Al$_8$Se$_7$S (space group Cm, no. 8), neutral Se vacancy (V$_{\mathrm{Se}}$) (site 3 of 7), periodic cell with 32 atoms | HSE06 | computed largest spacing between adjacent energy levels near the Fermi level: 1.177 eV | computed occupied-unoccupied gap: 1.177 eV